Compound & Space group & System & Method & Remark & Computed electronic band gap [eV] \\
\hline
lithium niobium oxide (LiNb$_{13}$O$_{33}$) & #12 & shear strain of +1.5% between the [100] and [010] directions & GGA-PBEsol & doubtful: the cells may differ in a second way, such as a distortion that only some of them made, so their differences needn't come from the stated change & 1.8 \\